{"formula": "amorphous form of InGaZnO4", "case": "O atom (bonded to 1 In, 2 Ga and 1 Zn; to 1 In, 1 Ga and 1 Zn without the defect; 2.64 Å from the defect) at interstitial H (charge -1; as H on metal; nearest metals Ga at 1.5 Å, Zn at 2.3 Å, Ga at 2.5 Å, Ga at 2.9 Å and Zn at 3.0 Å)", "xc": "HSE06 on r²SCAN geometries", "remark": "such values missed their lab check; a learned potential made the glass; the structure isn't a minimum in HSE06; usually not the lowest form at this charge", "¹⁷O quadrupole coupling constant (C_Q) [MHz]": -1.03}